Computed values

Calculations on H incorporated on the O sublattice in ordered inverse spinel Zn₂SnO₄ in P4₁22 (occupying Wyckoff position 8d, a site with 3 Zn and 1 Sn contacts averaging 2.04 Å) with HSE06 (remark: a further charge may be stable; this method missed its lab check) yield a highest stable charge of 1 e and a lowest stable charge of 0.00 e.
Calculations on the reaction MoCl5 → MoCl4* + Cl* at a full inhibitor layer of butanal (bound by butanal → C4H7O* + ½ H2; 5.9 per nm²), less one molecule per cell, on bare Mo(110) (1.54 nm² cell, gas at 10 Pa) with transition-state theory on optB88-vdW//r²SCAN+rVV10 (remark: not checked against measurements; each molecule is taken to wait as the bound ion; from a constrained structure, not a true saddle; other bonds change too; the inhibitors move aside, over an unknown barrier; the top may be a constrained point on the way into the layer; with estimated vibrations) yield a log10 of the reverse rate constant in s⁻¹ (400 °C) of -1.5.
Calculations on the first transition state in the aqueous cleavage of the B-N bond of B(NH2)(OH)-NHB(NH2)2 (a cluster model of boron nitride) by acid hydrolysis with H3O⁺ (3 further explicit waters, etchant at 1 mol/L, associative path; at this point: B-O forms) with ωB97M-V/SMD//B3LYP-D4 yield a B-N Wiberg bond order (bond to the leaving group) of 1.03, an intrinsic atomic orbital charge on the central B of 0.86 e, an intrinsic atomic orbital charge on the leaving N of -0.85 e and a B-O Wiberg bond order (forming bond) of 0.25.
With PBEsol ΔSCF on r²SCAN+rVV10 geometries, we obtain for a P atom (in ClP; bonded to Cl, and to O and 2 Ru of the surface) of reacted PCl3 (split into ClP (on O and Ru) and 2 × Cl (on Ru)) on Ru(0001), with a quarter layer of O in hcp hollows (2×2) (coverage 0.99 per nm²) (remark: not checked against measurements; other products may be lower) a core-level P 2p3/2 binding-energy shift (relative to P bonded to 3 Cl in gaseous PCl3, after adding the adsorbate-free surface's work function) of -3.95 eV.
Calculations on the gas-phase reaction cyclo[C(CH2CH3)CH2CH2CH2CH] → cyclo[C(CH2CH3)CHCH2CHCH] + H2 with transition-state theory on CCSD(T)//PBE0-D3(BJ) with Lindemann falloff (remark: the same calculation in ωB97M-V missed its lab check on main-group rates) yield a log10 of the rate constant in s⁻¹ (300 °C, in 100 Pa of N2) of -9.9.
Calculations on gaseous VCl3(SMe) with PBE0-D3(BJ) yield a V-Cl distance (centre to ligand) of 2.143 Å, a V-S distance (centre to ligand) of 2.160 Å, an intrinsic atomic orbital charge on the central V of 1.08 e and a Bader charge on the central V of 1.78 e.
Calculations on the transition state of the gas-phase reaction Hf(CH3)2Cp2 + cyclo[OSiH2OSiH2OSiH2] → Hf(OSiH2OSiH2OSiH2CH3)(CH3)Cp2 (singlet path; second reactant: a molecular model of a siloxane ring of three Si; surface modeled: silica) with ωB97X-D3(BJ) yield a Si-C distance (forming bond) of 2.28 Å and a Si-C Mayer bond order (forming bond) of 0.51.
With r²SCAN with semicore states, we obtain for an In atom (bonded to 5 O at 2.10 to 2.25 Å) in amorphous oxide with a metal composition of In:Ga:Zn = 3:1:1 (pristine, quenched model 2) (remark: such values missed their lab check, which had only other elements; a learned potential made the glass) a quadrupole coupling C_Q of ¹¹⁵In of -195 MHz.
Calculations on the in-layer Se interstitial in free-standing InSe monolayer with r²SCAN+rVV10 (remark: such values missed their lab check) yield a transition level above valence band (+2/+1) of -0.40 eV, a transition level below conduction band (+2/+1) of 2.47 eV, a transition level relative to the vacuum level (+2/+1) of -6.67 eV, a transition level above valence band (+1/0) of -0.16 eV, a transition level below conduction band (+1/0) of 2.23 eV and a transition level relative to the vacuum level (+1/0) of -6.43 eV.
With PBEsol on rescaled r²SCAN geometries, we obtain for a free-standing (100) nanofilm (thickness 1.24 nm) of cubic CoSi₂ in Fm3̄m (9-atomic-layer slab, Si termination on both surfaces, ordered N overlayer adsorbed on the upper one at a coverage of 7.1 atoms/nm²) a density of states at the Fermi level (per atom of the conductor) of 0.268 states/(eV atom).
Calculations on an interstitial Cl atom in argutite (GeO₂) with DD-RSH-CAM (remark: a lower state may be missing; a charge may not be stable; the host's gap may be too wide; this method missed its lab check) yield a transition level above valence band (+3/+2) of 2.24 eV, a transition level below conduction band (+3/+2) of 3.00 eV, a transition level above valence band (+2/+1) of 2.30 eV and a transition level below conduction band (+2/+1) of 2.94 eV.
With r²SCAN, we obtain for a Zn atom (bonded to 3 O; to 4 O without the defect; 3.83 Å from the defect) at an O vacancy (charge 0; the missing O was bonded to 1 In and 2 Zn; nearest metals Zn at 1.6 Å, In at 1.8 Å, Zn at 2.1 Å, Zn at 3.8 Å and In at 4.0 Å) in InGaZnO₄ (amorphous, low density, 5.24 g/cm³) (remark: not checked against measurements; a learned potential made the glass; with the core hole its sign may differ) an initial-state Zn 1s binding-energy shift (relative to its element's mean in the defect-free film) of 0.49 eV and an initial-state Zn 1s binding-energy shift (relative to the same atom without the defect) of 0.49 eV.
With rev-vdW-DF2 on r²SCAN+rVV10 geometries, we obtain for one CH4 molecule in densified vitreous SiO₂ (lowest-energy interstitial site of one cell, centre 2.84 Å from the nearest pristine host atom, shortest contact with the host H···O 2.25 Å) (remark: not checked against measurements; the glass is a bond-switching model) a solution energy (from the free gas, negative if bound) of 0.23 eV.
With scalar-relativistic Hartree-Fock, we obtain for a free pair of neutral neon and manganese atoms (b = 0 trajectory on the lowest electronic state found, as a function of relative translational energy) (remark: not checked against measurements) a distance of closest approach (at 1000 eV) of 0.4035 Å and a distance of closest approach (at 3000 eV) of 0.2542 Å.
Calculations on an interstitial F atom in trigonal Te in P3₁21 (chemical potentials referenced to the elemental phases) with rev-vdW-DF2 with HSE06 band edges (remark: an unsure finite-size correction; a lower state may be missing; not checked against measurements) yield a formation energy with Fermi level in mid gap of -1.71 eV and a most stable charge with Fermi level in mid gap of 1 e.
Calculations on layered hexagonal (held flat) GaN with Mg on 33.3% of the cation sites and Ta on 16.7% of the cation sites (stress-free, one quasi-random Ga24Mg16Ta8N48 cell) with LDA (remark: not checked against measurements) yield an energy relative to the wurtzite phase of 92.8 meV per formula unit.